BaZrO3 (I4/mcm), strontium atom occupying a zirconium lattice site (Sr_Zr), 1 in 8 by mBEEF => net spin moment of the cell 2.001 μB, largest spin moment on one atom 0.206 μB
zinc-blende CdS (F-43m), Ni substituting for Cd, 1 in 16 by DFT (PBEsol) => net spin moment of the cell 2 μB, largest spin moment on one atom 1.181 μB
L12 TiCo3, iridium atom occupying a cobalt lattice site (Ir_Co), 1 in 24 by r2SCAN meta-GGA (remark: doubtful: the k-mesh, or the interpolation on it, may be too coarse) => net spin moment of the cell 23.12 μB
LiTlZnSe2 (P3m1), antimony atom occupying a selenium lattice site (Sb_Se) (next to 1 Li and 3 Zn), 1 in 12 by DFT-LDA (remark: doubtful) => net spin moment of the cell 0.000 μB, largest spin moment on one atom 0.000 μB
α-quartz SiO2 (P3221), Re substituting for Si, 1 in 9 by DFT-LDA => net spin moment of the cell 1.001 μB
layered perovskite Sr2TiO4, scandium atom occupying a strontium lattice site (Sc_Sr), 1 in 10 by r²SCAN+D3(BJ) (remark: doubtful) => net spin moment of the cell 0.111 μB, largest spin moment on one atom 0.018 μB
Mg2Zr3O8 (C2/m), Sb substituting for Zr (site 2 of 2), 1 in 6 by r2SCAN meta-GGA (remark: doubtful) => net spin moment of the cell 0.500 μB, largest spin moment on one atom 0.096 μB
LaCr4Se8 (R-3m), neutral lanthanum interstitial (La_i), 26-atom cell by HSE06 hybrid DFT => net spin moment of the cell 23.67 μB, largest spin moment on one atom 3.081 μB
MnPd9Au2 (P4/mmm), silver atom occupying a gold lattice site (Ag_Au), 1 in 4 by DFT-LDA (remark: doubtful) => net spin moment of the cell 9.818 μB
wolframite-type NiMoO4 (P2/c), Sn substituting for Ni, 1 in 4 by r²SCAN+rVV10 (remark: not the ground state) => net spin moment of the cell 4 μB, largest spin moment on one atom 1.593 μB
NaZr2VF11 (C2/m), chlorine atom occupying a fluorine lattice site (Cl_F) (site 4 of 5), 1 in 22 by DFT (PBEsol) => net spin moment of the cell 6 μB, largest spin moment on one atom 2.297 μB
In2Ga2P3As (Cm), Pb substituting for In (next to 4 P), 1 in 8 by r²SCAN+rVV10 (remark: doubtful: the moment doesn't fit the electron count, so bands are partly filled on this k-mesh) => net spin moment of the cell 0.653 μB, largest spin moment on one atom 0.119 μB
MgZnO2 (Pmc2_1), nitrogen atom occupying an oxygen lattice site (N_O) (next to 3 Mg and 1 Zn), 1 in 16 by DFT (PBEsol) => net spin moment of the cell 1 μB, largest spin moment on one atom 0.512 μB
PtNi14Cu (Amm2), neutral Ni vacancy (site 2 of 7), 48-atom cell by DFT (PBEsol) (remark: doubtful) => net spin moment of the cell 25.92 μB
chalcopyrite CuInS2 (I-42d), Ti substituting for Cu, 10% Ti by r²SCAN+rVV10 (remark: doubtful: the moment doesn't fit the electron count, so bands are partly filled on this k-mesh) => net spin moment of the cell 2.034 μB, largest spin moment on one atom 1.408 μB
CuAl2-type FeGe2, hafnium atom occupying an iron lattice site (Hf_Fe), 1 in 8 by DFT-LDA (remark: doubtful) => net spin moment of the cell 7.94 μB